Crystal, System, Theory, Remark, Result
amorphous phase of InGaZnO4 (3 K/ps quench), "O atom (bonded to 1 Ga and 2 Zn; 3.42 Å from the defect) at interstitial H (charge +1; as a hydroxyl; nearest metals Zn at 2.3 Å, Ga at 2.4 Å, In at 2.5 Å, In at 2.8 Å and Zn at 3.0 Å)", LAK on r²SCAN geometries, such values missed their lab check; a learned potential made the glass; includes a lasting rearrangement of the glass, electric quadrupole coupling constant C_Q of the O-17 nucleus 3.10 MHz
"In-Ga-Zn oxide (amorphous, 2:2:1 metal atomic ratio)", "O atom (bonded to 2 In and 2 Zn at 1.96 to 2.20 Å), defect-free, quenched sample 6", r²SCAN with semicore states, such values missed their lab check; a learned potential made the glass, electric quadrupole coupling constant C_Q of the O-17 nucleus 2.00 MHz
am-In2O3, "O atom (bonded to 4 In; 3.62 Å from the defect) at interstitial H (charge +1; as a hydroxyl; nearest metals In at 2.7 Å, In at 2.7 Å, In at 2.8 Å, In at 3.1 Å and In at 3.3 Å)", LAK on r²SCAN geometries, such values missed their lab check; a learned potential made the glass; includes a lasting rearrangement of the glass, electric quadrupole coupling constant C_Q of the O-17 nucleus -2.15 MHz
amorphous In-Ga-Zn oxide (In:Ga:Zn = 2:1:2), "O atom (bonded to 3 In and 1 Ga at 1.97 to 2.60 Å), defect-free, quenched sample 3", r²SCAN with semicore states, such values missed their lab check; a learned potential made the glass, electric quadrupole coupling constant C_Q of the O-17 nucleus 3.78 MHz
amorphous gallium-zinc oxide (1:2 Ga:Zn), "O atom (bonded to 1 Ga and 3 Zn; to 1 Ga and 2 Zn without the defect; 3.94 Å from the defect) at an O vacancy (charge +2; the missing O was bonded to 4 Zn; nearest metals Zn at 2.1 Å, Zn at 2.4 Å, Zn at 2.5 Å, Zn at 2.9 Å and Ga at 3.0 Å)", HSE06 on r²SCAN geometries, such values missed their lab check; a learned potential made the glass; includes a lasting rearrangement of the glass, electric quadrupole coupling constant C_Q of the O-17 nucleus -2.79 MHz
"In-Ga-Zn oxide (amorphous, 3:1:2 metal atomic ratio)", "O atom (bonded to 1 In and 3 Zn; 3.86 Å from the defect) at an O vacancy holding two H (charge +2; as one H on metal and a hydroxyl; the missing O was bonded to 2 In and 1 Ga; nearest metals Ga at 1.8 Å, In at 2.2 Å, In at 2.4 Å, Ga at 3.4 Å and Zn at 3.5 Å)", LAK on r²SCAN geometries, "such values missed their lab check; a learned potential made the glass; the sign means little, as η is near 1", electric quadrupole coupling constant C_Q of the O-17 nucleus -2.59 MHz
"In-Ga-Zn oxide (amorphous, 5:1:6 metal atomic ratio)", "O atom (bonded to 2 In and 2 Zn; 2.86 Å from the defect) at interstitial H (charge -1; as a hydroxyl; nearest metals In at 2.2 Å, Zn at 2.4 Å, Zn at 2.5 Å, In at 2.5 Å and In at 2.9 Å)", HSE06 on r²SCAN geometries, "such values missed their lab check; a learned potential made the glass; metals trap two of the electrons, and in HSE06 such forms are almost never as stable as charge +1; includes a lasting rearrangement of the glass", electric quadrupole coupling constant C_Q of the O-17 nucleus 4.61 MHz
"In-Ga-Zn oxide (amorphous, 5:1:3 metal atomic ratio)", "O atom (bonded to 3 In and 1 Ga; 3.39 Å from the defect) at an O vacancy holding two H (charge +2; as one H on metal and a hydroxyl; the missing O was bonded to 3 In and 1 Zn; nearest metals In at 2.1 Å, In at 2.1 Å, In at 2.6 Å, Zn at 2.7 Å and In at 3.6 Å)", HSE06 on r²SCAN geometries, such values missed their lab check; a learned potential made the glass; includes a lasting rearrangement of the glass, electric quadrupole coupling constant C_Q of the O-17 nucleus 3.09 MHz
amorphous indium-gallium oxide (1:2 In:Ga), "O atom (bonded to 3 Ga at 1.84 to 1.88 Å), defect-free, quenched sample 1", LAK on r²SCAN geometries, such values missed their lab check; a learned potential made the glass, electric quadrupole coupling constant C_Q of the O-17 nucleus 5.67 MHz
"In-Ga-Zn oxide (amorphous, 1:1:4 metal atomic ratio)", "O atom (bonded to 4 Zn; 3.86 Å from the defect) at an O vacancy holding two H (charge 0; as two H on metals; the missing O was bonded to 1 Ga and 2 Zn; nearest metals Zn at 1.8 Å, Zn at 1.9 Å, Ga at 2.4 Å, Zn at 3.3 Å and Ga at 3.3 Å)", DFT-r2SCAN, "such values missed their lab check; a learned potential made the glass; the sign means little, as η is near 1", electric quadrupole coupling constant C_Q of the O-17 nucleus 2.35 MHz; η (EFG) 0.93
amorphous In-Ga-Zn oxide (In:Ga:Zn = 3:1:1), "O atom (bonded to 1 In, 2 Ga and 1 Zn at 1.87 to 2.61 Å), defect-free, quenched sample 3", r²SCAN with semicore states, such values missed their lab check; a learned potential made the glass, electric quadrupole coupling constant C_Q of the O-17 nucleus 4.43 MHz
"In-Ga-Zn oxide (amorphous, 2:1:1 metal atomic ratio)", "O atom (bonded to 2 In and 1 Ga at 1.87 to 2.14 Å), defect-free, quenched sample 7", DFT-r2SCAN, such values missed their lab check; a learned potential made the glass, electric quadrupole coupling constant C_Q of the O-17 nucleus 5.92 MHz; η (EFG) 0.57
amorphous In-Ga-Zn oxide (In:Ga:Zn = 1:2:1), "O atom (bonded to 2 In and 2 Ga at 1.93 to 2.33 Å), defect-free, quenched sample 3", DFT-r2SCAN, "such values missed their lab check; a learned potential made the glass; the sign means little, as η is near 1", electric quadrupole coupling constant C_Q of the O-17 nucleus 2.00 MHz; η (EFG) 0.94
amorphous indium-zinc oxide (1:3 In:Zn), "O atom (bonded to 4 Zn at 1.96 to 2.14 Å), defect-free, quenched sample 3", HSE06 on r²SCAN geometries, "such values missed their lab check; a learned potential made the glass; the sign means little, as η is near 1", electric quadrupole coupling constant C_Q of the O-17 nucleus -2.30 MHz
"In-Ga-Zn oxide (amorphous, 4:2:3 metal atomic ratio)", "O atom (bonded to 1 In, 2 Ga and 1 Zn; 3.46 Å from the defect) at interstitial H (charge -1; as a hydroxyl; nearest metals Zn at 2.5 Å, In at 2.7 Å, In at 2.7 Å, In at 2.9 Å and Ga at 3.1 Å)", DFT-r2SCAN, "such values missed their lab check; a learned potential made the glass; it may ionize in a larger cell; metals trap two of the electrons, and in HSE06 such forms are almost never as stable as charge +1; the sign means little, as η is near 1", electric quadrupole coupling constant C_Q of the O-17 nucleus -1.98 MHz; η (EFG) 0.96
amorphous indium-zinc oxide (1:1 In:Zn), "O atom (bonded to 3 In and 1 Zn; 2.04 Å from the defect) at interstitial H (charge -1; as a hydroxyl; nearest metals In at 2.6 Å, In at 2.6 Å, Zn at 2.7 Å, In at 2.7 Å and Zn at 2.7 Å)", HSE06 on r²SCAN geometries, "such values missed their lab check; a learned potential made the glass; the structure isn't a minimum in HSE06; it may ionize in a larger cell; metals trap two of the electrons, and in HSE06 such forms are almost never as stable as charge +1; includes a lasting rearrangement of the glass", electric quadrupole coupling constant C_Q of the O-17 nucleus 4.66 MHz
amorphous indium-gallium oxide (3:1 In:Ga), "O atom (bonded to 4 In; to 3 In and 1 Ga without the defect; 3.07 Å from the defect) at an O vacancy holding one H (charge -1; as H on metal; the missing O was bonded to 4 In; nearest metals Ga at 1.6 Å, In at 2.2 Å, In at 2.3 Å, In at 2.6 Å and In at 3.7 Å)", HSE06 on r²SCAN geometries, "such values missed their lab check; a learned potential made the glass; it may ionize in a larger cell; metals trap two of the electrons, and in HSE06 such forms are almost never as stable as charge +1; the sign means little, as η is near 1", electric quadrupole coupling constant C_Q of the O-17 nucleus -3.11 MHz
"In-Ga-Zn oxide (amorphous, 1:1:2 metal atomic ratio)", "O atom (bonded to 4 Zn; 3.98 Å from the defect) at an O vacancy holding two H (charge +2; as one H on metal and a hydroxyl; the missing O was bonded to 2 In and 2 Zn; nearest metals In at 2.0 Å, Zn at 2.5 Å, In at 2.8 Å, Zn at 3.1 Å and Zn at 3.5 Å)", DFT-r2SCAN, such values missed their lab check; a learned potential made the glass, electric quadrupole coupling constant C_Q of the O-17 nucleus 1.91 MHz; η (EFG) 0.67
amorphous indium-zinc oxide (1:5 In:Zn), "O atom (of a hydroxyl; neighbours Zn at 1.95 Å (which has 4 O), In at 2.23 Å (5 O); H at 0.996 Å; 1.0 Å from the defect) at interstitial H (charge -1; as a hydroxyl; nearest metals Zn at 2.4 Å, Zn at 2.5 Å, In at 2.6 Å, Zn at 2.7 Å and In at 2.9 Å)", DFT-r2SCAN, "such values missed their lab check; a learned potential made the glass; it may ionize in a larger cell; metals trap two of the electrons, and in HSE06 such forms are almost never as stable as charge +1", electric quadrupole coupling constant C_Q of the O-17 nucleus 5.86 MHz; η (EFG) 0.32